DFT results

[LDA (VWN)+SOC] metallic lithium, (110)-oriented film, ca. 7 Å thick: density of states within about 0.2 eV of the Fermi energy = 0.535 states/eV per atom